compound & system & functional & remark & heat of reaction at 298 K (ΔH) [eV] \\
\hline
the reaction RhCp(CO)2(g) + SiHCl3(g) + 3/2 H2(g) → RhSi(s) + CpH(g) + 2 CO(g) + 3 HCl(g) & - & ωB97M(2) with measured sublimation enthalpies and rev-vdW-DF2's formation energy of the solid & the same calculation in ωB97M-V missed its lab check & 1.63 \\
reaction IrF6(g) + (CH3)3CNH2(g) → Ir(s) + CH3CCH(g) + HCN(g) + 6 HF(g) & - & ωB97M(2) with measured sublimation enthalpies & the same calculation in ωB97M-V missed its lab check & -2.34 \\
reaction Mo(PhEt)2(g) + 1/4 (CH3)3CNH2(g) → Mo(s) + 11/2 CH3CCH(g) + 1/4 CH3CN(g) & PhEt: ethylbenzene & ωB97M(2) with measured sublimation enthalpies & the same calculation in ωB97M-V missed its lab check & 9.60 \\
the reaction 3 Ir(Me-amd)(CO)2(g) + 10 SiH2I2(g) → Ir3Si5(s) + 5 SiI4(g) + 3 CH3CHNCH3(g) + 3 CH2NH(g) + 6 CO(g) + 17/2 H2(g) & Me-amd: N,N'-dimethylacetamidinate & ωB97M-V with measured sublimation enthalpies and rev-vdW-DF2's formation energy of the solid & this method missed its lab check & -1.01 \\
reaction 2 RuCl4(g) + 7/2 Si2H6(g) → Ru2Si3(s) + 4 SiCl2(g) + 21/2 H2(g) & - & ωB97M(2) with measured sublimation enthalpies and rev-vdW-DF2's formation energy of the solid & the same calculation in ωB97M-V missed its lab check & -9.65 \\
reaction Ir(acac)(CO)2(g) + 4 Al(CH3)3(g) → IrAl3(s) + AlH2(acac)(g) + 4 C2H2(g) + 2 CO(g) + 5 H2(g) + 4 CH4(g) & acac: acetylacetonate & ωB97M(2) with measured sublimation enthalpies and rev-vdW-DF2's formation energy of the solid & the same calculation in ωB97M-V missed its lab check & 6.72 \\
decomposition reaction Ni(CO)$_4$(g) → Ni(s) + 4CO(g) & - & ωB97M-V with measured sublimation enthalpies & this method missed its lab check & 0.74 \\
reaction Al(CH3CH(CH2)CH3)3(g) + Ni(EtCp)2(g) → NiAl(s) + 2 cyclo[C(CHCH3)CHCHCHCH](g) + 3 CH3C(CH2)CH3(g) + 5/2 H2(g) & - & ωB97M(2) with measured sublimation enthalpies and rev-vdW-DF2's formation energy of the solid & the same calculation in ωB97M-V missed its lab check & 3.23 \\
reaction Ru(dmpd)2(g) + 7 HCHO(g) → Ru(s) + 7 C2H2(g) + 7 CO(g) + 11 H2(g) & dmpd: 2,4-dimethylpentadienyl & ωB97M(2) with measured sublimation enthalpies & the same calculation in ωB97M-V missed its lab check & 16.01 \\
reaction Ti(N(CH3)2)2Cl2(g) + Si2Cl6(g) + 3 H2(g) → TiSi2(s) + 2 CH3NCH2(g) + 8 HCl(g) & - & ωB97M-V with measured sublimation enthalpies and rev-vdW-DF2's formation energy of the solid & this method missed its lab check & 7.69 \\
the reaction Co(Me-amd)2(g) + 6 SiH2Cl2(g) → CoSi2(s) + 2 CH3NC(CH3)NCH2(g) + 4 SiHCl3(g) + 5 H2(g) & Me-amd: N,N'-dimethylacetamidinate & ωB97M-V with measured sublimation enthalpies and rev-vdW-DF2's formation energy of the solid & this method missed its lab check & -0.37 \\
reaction NiCp(NO)(g) + 4 SiH2I2(g) → NiSi2(s) + CpH(g) + 2 SiI4(g) + 7/2 H2(g) + NO(g) & - & ωB97M-V with measured sublimation enthalpies and rev-vdW-DF2's formation energy of the solid & this method missed its lab check & -1.80 \\